Computed values

Within r²SCAN+rVV10, C15H11NS [Cmc21, #36] is found to have an electrons per atom (filled shells, S 3p) of 3.8 and a band centre from the valence band top (filled shells, S 3p) of -3.98 eV.

LaY2Sb [Cmcm] was studied in r²SCAN+rVV10, where its states at the Fermi level equals 0.67 per eV per atom.

Ta11Nb4B20 [Immm] was studied in r2SCAN, where its width of hyperbolic range equals 0.00 eV and its mean interband ε2 from 800 to 2500 nm equals 33.

Within r2SCAN, MoSn2 [I4/mcm] is found to have a volume of 21 Å³ per atom.

CaLaPS [R3m] was studied in r²SCAN+rVV10, where its computed least direct gap equals 1.41 eV.

PtCu5Au4 [P4/mmm] was studied in r2SCAN, where its bulk modulus equals 168 GPa.

Within r2SCAN, Hf2TiPt9 intermetallic [P4/mmm, #123] is found to have a quadrupole coupling size (Ti) of 1.49 MHz and a highest NQR line (Ti) of 0.319 MHz.

AcMgON [Pca21, #29] was studied in r2SCAN, where its energy above hull equals 65 meV/atom, its cohesive energy equals 5.28 eV/atom, its density equals 7.03 g/cm³ and its formation energy with spin-orbit coupling equals -2.067 eV/atom.

Within r2SCAN, LiNbO2F2 [P21/c, #14] is found to have a hole mass (along b) of 4.2 m_e, a hole mass (at 2° from c) of 4.7 m_e and a hole mass (at 2° from the normal to the bc plane) of 27 m_e.

CePu4Co3 [P4/mbm] was studied in r2SCAN, where its permittivity at 633 nm (ε1) equals -1.8 and its permittivity at 633 nm (ε2) equals 32.

Within r2SCAN, yttrium platinum silicide (Y3Pt4Si6) [P21/m, #11] is found to have an electrons per atom (filled shells, Y 4d) of 2.2, a band centre from the Fermi level (filled shells, Y 4d) of -3.03 eV, an electrons per atom (filled shells, Pt 5d) of 8.9, a band centre from the Fermi level (filled shells, Pt 5d) of -4.81 eV, an electrons per atom (filled shells, Si 3p) of 2.9 and a band centre from the Fermi level (filled shells, Si 3p) of -4.04 eV.

Nb12GaSn3 [Pmmm] was studied in r2SCAN, where its states at the Fermi level per eV per atom of its element (Nb 4d) equals 1.65, its states at the Fermi level per eV per atom of its element (Ga 4s) equals 0.047, its states at the Fermi level per eV per atom of its element (Ga 4p) equals 0.52, its states at the Fermi level per eV per atom of its element (Sn 5s) equals 0.036 and its states at the Fermi level per eV per atom of its element (Sn 5p) equals 0.39.

Ba2Au3Zn4Bi intermetallic [P-4m2, #115] was studied in r2SCAN, where its quadrupole coupling size (Bi) equals 578 MHz and its highest NQR line (Bi) equals 96.4 MHz.

Within r2SCAN, SrLaPdPt [Amm2] is found to have an elastic constant (C44) of 19.6 GPa, an elastic constant (C55) of 31.8 GPa and an elastic constant (C66) of 28.3 GPa.

Ni3Pt [Imm2] was studied in r2SCAN, where its resistivity times mean free path along worst axis equals 11.2 ×10⁻¹⁶ Ω m² and its spin polarisation of current equals 52 %.

Within r²SCAN+U, strontium iron fluoride (SrFeF5) [P21/c, #14] is found to have a shear modulus of 30.7 GPa, a Young's modulus of 79.2 GPa, a Poisson ratio of 0.29, a density of 4.22 g/cm³, a hydrostatic bulk modulus of 63.2 GPa and a universal anisotropy index of 0.68.